{"compound": "a-Si₂N₂O slab carrying 1.7 NH₂, 3.4 OH and 3.4 NH per nm² of surface", "system": "etch step (*NH)(*O)SiF2 + HF(g) + HF(g) → (*O)SiF3···*NH2 + HF(g) (HF adding across the Si-N back bond, with a second HF as the proton's relay; once the site has reacted with 1 HF), at the Si that starts bonded to F at 1.58, F at 1.60, O at 1.62 and N at 1.68 Å, 1.18 nm² cell", "method": "RPBE//r2SCAN+rVV10", "remark": "not checked against measurements; its edge-sharing tetrahedra may be unusually reactive; one patch of a glass that a learned potential made; one site of one small amorphous model; the surface is metastable, as it has a lower form", "ΔE_rxn with reactants and products at infinite separation [eV]": 0.19, "ΔE_rxn from isolated reactants to adsorbed products (before desorption) [eV]": -0.09, "desorption energy E_des of the volatile product [eV]": 0.28}
{"compound": "bare TiN(100) slab", "system": "reaction HCOOH → CHO2* + H* (by C-H scission, on the surface's metal atoms), 1.16 nm² cell, gas at 10 Pa", "method": "transition-state theory on optB88-vdW//r2SCAN+rVV10", "remark": "r2SCAN+rVV10 missed its lab check on sticking probabilities; with estimated vibrations", "kB T² d ln k/dT for the reaction from the adsorbed state at 250 °C [eV]": 1.10, "log10 k_fwd (k_fwd in s⁻¹, adsorbed reactant) at 250 °C": 2.1, "log10 of the rate constant of the reverse reaction in s⁻¹ at 250 °C": 7.9, "log10 of the reaction probability at 250 °C": -5.0}
{"compound": "gas-phase reaction Mo(NMe2)4 + NH3 → Mo(NH2)(NMe2)3 + HNMe2", "method": "CCSD(T)//PBE0-D3(BJ)", "remark": "not checked against measurements", "ΔH_298K for the reaction [kJ mol⁻¹]": 25.8}
{"compound": "adsorbed cyclo[C(CH₂CH₃)(SiCl₃)CHCHCHCH] on the Ru/Si-terminated CsCl-type RuSi(110) surface", "method": "RPBE//rev-vdW-DF2", "remark": "the same calculation in rev-vdW-DF2 missed its lab check", "chemisorption or physisorption energy (negative if bound) [eV]": 0.86, "formation energy with CH₄(g), SiH₄(g), HCl(g) and H₂(g) as reference species [eV]": 7.06}
{"compound": "Ga1 In1 O4 Zn1", "space_group": "P2/m", "system": "zinc monovacancy, Ga and Zn ordered in rows, charge +1, spin 1/2, about C1 symmetry, nucleus: O with 1 O at 1.32 Å, 1 Ga at 2.03 Å and 1 Zn at 2.18 Å, 1.32 Å from the atom with the most spin", "method": "HSE06", "remark": "the state is in doubt", "smallest-magnitude principal value of the ¹⁷O hyperfine tensor [MHz]": 20.7, "¹⁷O principal hyperfine coupling constant (middle by magnitude) [MHz]": 25.5, "oxygen-17 hyperfine interaction tensor eigenvalue farthest from zero [MHz]": -166, "core spin-polarisation contribution to A_iso(¹⁷O) [MHz]": 51.1}
{"compound": "β-Ga2O3", "space_group": "C2/m", "system": "Al on Ga's site next to a vacancy of Ga, charge -1, spin 1, on the Ga site with 4 O at a mean 1.84 Å and the Ga site with 4 O at a mean 1.84 Å, about C2h symmetry, nucleus: Ga with 4 O at 1.82 to 1.86 Å, 4.28 Å from the atom with the most spin, mean of 2 alike", "method": "HSE06", "remark": "the isotropic part lacks core polarization", "isotropic hf interaction constant a of ⁶⁹Ga [MHz]": -1.99, "Ga-69 dipolar hyperfine constant A_dip (A∥ = A_iso + 2A_dip) [MHz]": 0.18}
{"compound": "GeS₂ glass", "system": "one H2 molecule, at one cell's lowest site, centred 3.29 Å from the nearest atom of the undisturbed glass, closest contact H to S 3.15 Å, at rest", "method": "r2SCAN+rVV10", "remark": "a learned potential made the glass", "harmonic vibrational frequency of the guest's highest mode with the glass atoms frozen [cm⁻¹]": 4320, "2nd highest harmonic vibrational wavenumber of the guest in the rigid glass [cm⁻¹]": 300, "3rd highest guest harmonic frequency in the frozen-host approximation [cm⁻¹]": 210, "4th highest guest harmonic frequency in the frozen-host approximation [cm⁻¹]": 190, "5th highest guest harmonic frequency in the frozen-host approximation [cm⁻¹]": 140, "6th highest guest harmonic frequency in the frozen-host approximation [cm⁻¹]": 120}
{"compound": "H₂O(ads) → OH(ads) + H(ads) on NiAl(110) with mixed Al/Ni termination", "method": "RPBE//rev-vdW-DF2", "remark": "not checked against measurements", "reaction energy E_rxn, non-interacting separate adsorbates [eV]": -0.23}
{"compound": "P21/c-phase HfO₂ with 12.5% of the cation sites taken by V and 6.25% of the anion sites taken by N", "system": "stress-free, one quasi-random Hf28V4O60N4 cell", "method": "HSE06 on r2SCAN+rVV10 geometries", "remark": "not checked against measurements", "ΔE vs. Pca2_1 [meV per formula unit]": -42.8}
{"compound": "α-cristobalite SiO2(101) with 4.9 single silanols per nm²", "system": "reaction Al-O-H* + Hf(NMe2)4 → Al-O-Hf(NMe2)3* + HNMe2 (next cycle's ligand exchange; following O-H* + AlMe3 → O-AlMe2* + CH4 and then O-AlMe2* + H2O → O-AlMe(OH)* + CH4 and then O-AlMe(OH)* + H2O → O-Al(OH)2* + CH4; the grafted Al is bonded to one O and one OH of the surface), 1.63 nm² cell", "method": "r2SCAN+rVV10", "remark": "other bonds change too", "ΔZPE‡ (transition state minus adsorbed state) [eV]": -0.10, "ΔE_ZPE of the TS with respect to the separated reactants [eV]": -0.05, "change in the reaction energy on including ZPE, for separated reactants going to separated products [eV]": 0.03}
{"compound": "clean GaN(10-10)", "system": "reaction AlCl3(g) → AlCl2* + Cl* (dissociative adsorption; AlCl2 goes to the Ga atom and Cl to the N atom) at two bonded surface atoms (bare Ga and bare N), 1.32 nm² cell", "method": "transition-state theory on HSE06-D3(BJ)//r2SCAN+rVV10", "remark": "r2SCAN+rVV10 missed its lab check on barriers", "common logarithm of the rate constant in s⁻¹ for the adsorbed reactant to cross the barrier at 700 °C": -8.8, "common logarithm of the rate constant in s⁻¹ for the adsorbed reactant to cross the barrier at 900 °C": -5.0, "common logarithm of the rate constant in s⁻¹ for the adsorbed reactant to cross the barrier at 1100 °C": -2.3}
{"compound": "H-terminated Ge(100)-(2×1), one H per surface dimer atom", "system": "reaction Ge-H* + BuSH → Ge-SBu* + H2 (BuSH = butanethiol), 1.28 nm² cell, gas at 10 Pa", "method": "transition-state theory on ωB97M-V//r2SCAN+rVV10", "remark": "not checked against measurements", "log10 of the rate coefficient for desorption of the gaseous product in s⁻¹ at 250 °C": 12.7}